When HiPr-amd adsorbed on Ni/Si-terminated NiSi(111) (HiPr-amd: N,N'-diisopropylacetamidine) is calculated with detailed balance with unit sticking on optB88-vdW//rev-vdW-DF2 (remark: the same calculation in rev-vdW-DF2 missed its lab check on binding energies), the desorption rate constant at 200 °C, log10(k/s⁻¹) is -4.2, the desorption rate constant at 300 °C, log10(k/s⁻¹) is 0.1 and the desorption rate constant at 400 °C, log10(k/s⁻¹) is 3.1.
When the reaction Zr* + F* + Hacac(g) → Zr(acac)* + HF(g) at a top Zr atom (originally bonded to 6 F) on ZrF₄(100) in the β phase (1.54 nm² cell) is calculated with HSE06-D3(BJ)//r2SCAN+rVV10 (remark: not checked against measurements), the reaction energy of ligand uptake is -1.10 eV.
When a surface Hf atom (bonded to 7 O; 1.8 Å below the adsorbate-free surface's top heavy atom) beside reacted HBr (split into Br (on Hf) and H (on O)) on HfO₂(1̄11) (monoclinic, hydroxylated, 2.3 terminal OH nm⁻² + 2.3 bridging OH nm⁻²) (coverage 0.76 per nm²) is calculated with PBEsol ΔSCF on r2SCAN+rVV10 geometries (remark: its lab check passed, but had no case like this; other products may be lower; less sure for a transition metal in a compound), the Hf 4f7/2 CLS relative to the substrate component is 0.14 eV.
We ran rev-vdW-DF2 on TiCl₄ on Ir(111) with one fcc-hollow O per four surface Ir atoms in a (2×2) arrangement (coverage 0.98 per nm², intact) (remark: not checked against measurements) and found that its binding energy to the surface (negative if bound) is -1.82 eV.
When SiMe3(NMe2) adsorbed on Si(100)-(2×1), with one NH2 and one H on each dimer, and every NH2 on the same side of the row (coverage 0.85 per nm², intact) is calculated with HSE06-D3//r2SCAN+rVV10 (remark: not checked against measurements), the binding energy to the surface (negative if bound) is -0.61 eV.
We ran r2SCAN meta-GGA on grain boundary diffusion of Ge along the Σ7 (321)[1̄11] symmetric tilt boundary in fcc Au (remark: this method missed its lab check; may depend on the cell's width) and found that its activation energy difference relative to bulk diffusion, along the easiest direction is 0.04 eV and its effective boundary activation energy with segregation, Q_gb + E_seg, minus the bulk activation energy (lowest-Q direction) is -0.55 eV.
We ran HISS on a Ga dangling-bond centre with two As and one O neighbours near the interface of Al₂O₃ and cation-terminated In₀.₅Ga₀.₅As(001) (0.5 Å into the In0.5Ga0.5As from interface 2, the lower cation-terminated (001) face of In0.5Ga0.5As against Al2O3, total charge 0, reaction: Ga-H + HF → Ga-F + H2) (remark: one path at one site in one model; not checked against measurements) and found that its relative energy of the initial configuration (zero: neutral passivated defect alone + gaseous HF) is -0.17 eV, its transition-state energy relative to the isolated neutral passivated site and gas-phase HF is 0.01 eV, its E_final − [E(isolated neutral passivated site) + E(HF, gas)] is -0.86 eV and its reaction energy for infinitely separated reactants and products is -1.02 eV.
When Rh(CH3)Cl2 adsorbed on Al/Rh-terminated RhAl(110) is calculated with rev-vdW-DF2, the closest Rh(ads)–Al(surf) contact is 2.48 Å, the shortest bond between an Rh atom of the adsorbate and an Rh atom of the surface is 2.91 Å, the closest Cl(ads)–Rh(surf) contact is 2.41 Å, the Rh–C bond length in the adsorbate is 2.09 Å, the longest carbon-hydrogen bond length in the adsorbate is 1.10 Å and the longest rhodium-chlorine bond length in the adsorbate is 2.38 Å.
When a surface In atom (bonded to 2 P, and to 2 O of the adsorbate; 0.2 Å below the adsorbate-free surface's top heavy atom) beside reacted O3 (split into 3 × O (on In and P)) on bare InP(110) (coverage 0.68 per nm²) is calculated with PBEsol ΔSCF on r2SCAN+rVV10 geometries (remark: its lab check passed, but had no case like this; its calibration, in a metal, may not carry over; other products may be lower), the binding energy E_b of the indium 3d5/2 level with respect to the vacuum level of the surface without adsorbates (calibrated to one measured line) is 449.47 eV.
We ran r2SCAN on r2SCAN+rVV10 geometries on one H2O molecule in amorphous SiCN:H with a hydrogen content of 39 at.% (simulation cell Si₃₆N₂₂C₂₈H₅₄) (at one cell's bottleneck, centred 1.24 Å from the nearest atom of the undisturbed glass, closest contact H to N 1.76 Å) (remark: not checked against measurements; the glass is a bond-switching model; for the intact gas, which may also react with the glass) and found that its E_a for permeation (highest transition state on the easiest route through the glass vs. the free gas) is 0.97 eV and its migration barrier from the lowest-energy site to the highest saddle point on the most favorable path through the glass is 1.53 eV.
We ran r2SCAN on PBEsol geometries on randomly distributed Si_Ti substitutional defects in titanium (Ti) (P6₃/mmc) (3.1 per 100 lattice sites) and found that its Fermi-level DOS per atom is 0.84 states/(eV atom).
When the isolated neutral Si–Rh diatomic system (lowest electronic state found, relative to the separate atoms) is calculated with scalar-relativistic ωB97M-V (remark: not checked against measurements), the two-body interaction energy at 0.2 Å separation is 11303.8 eV, the two-body interaction energy at 0.25 Å separation is 6926.6 eV, the two-body interaction energy at 0.3 Å separation is 4553.6 eV, the two-body interaction energy at 0.35 Å separation is 3171.7 eV, the two-body interaction energy at 0.4 Å separation is 2257.3 eV and the two-body interaction energy at 0.45 Å separation is 1613.5 eV.
When the gas-phase dissociative electron attachment e⁻ + MoCp2Br → MoCp2⁻ + Br is calculated with ωB97M-V//ωB97X-D3(BJ) (remark: not checked against measurements), the thermochemical threshold at 0 K is 2.42 eV.
When the transition state of the gas-phase reaction Si(CH3)2(N(CH3)2)2 + SiF(OH)(OSiH3)2 → Si(CH3)2(N(CH3)2)(OSiF(OSiH3)2) + HN(CH3)2 (singlet path; second reactant: a molecular model of a silanol beside a fluoride; surface modeled: silica) is calculated with ωB97X-D3(BJ), the forming H–N bond length is 1.03 Å and the Mayer bond order of the incipient H···N bond is 0.87.
When aqueous-phase scission of the silicon–oxygen bond in SiF₃-OSiF₃ (a molecular model for SiO₂) by HF (3 further explicit waters, etchant at 1 mol/L, associative path) is calculated with ωB97M-V/SMD//B3LYP-D4 (remark: this method missed its lab check), the E_elec(RC) rel. to isolated reactants is -31.8 kJ/mol, the electronic energy of TS1 (Si–F bond formation and 2 H transfers) relative to the separated reactants is -30.2 kJ/mol, the relative electronic energy of the first intermediate (adduct, separated reactants = 0) is -79.4 kJ/mol, the relative electronic energy of TS2 (Si–O bond forming, separated reactants = 0) is -68.0 kJ/mol, the E_el(INT2, adduct) − E_el(separated reactants) is -86.0 kJ/mol and the electronic energy of the product complex relative to the isolated reactants is -66.8 kJ/mol.
When the reaction O-Mo(NtBu)2(NMe2)* + O → O-Mo(NtBu)2(NMeCH2)* + OH (hydrogen abstraction by a radical; following O-H* + Mo(NtBu)2(NMe2)2 → O-Mo(NtBu)2(NMe2)* + HNMe2; the grafted Mo is bonded to one O of the surface) on α-cristobalite SiO₂(101) surface with a single-silanol density of 4.9 nm⁻² (1.63 nm² cell) is calculated with HSE06-D3(BJ)//r2SCAN+rVV10 (remark: not checked against measurements), the energy of reaction between isolated reactants and isolated products is -0.55 eV and the best-site reaction energy including product desorption, from separated reactants to separated products (best of the sites found) is -0.77 eV.